compound  space group  system  theory  result
monoclinic Sn2Ge2SeTe3  Cm  uniaxial strain ε = +0.8% along [001]  r²SCAN  hole mass (harmonic mean over directions) 0.173 m_e
monoclinic SnSi2GeSe8  P2  -  PBEsol  energy of formation -0.30 eV/atom